r²SCAN predicts that YMgAu$_4$Al$_2$ [R$\bar{3}$m, No. 166] has a nearest neighbours (Au–Al) of 2.68 Å, a nearest neighbours (Mg–Au) of 2.71 Å and a nearest neighbours (Y–Au) of 3.02 Å.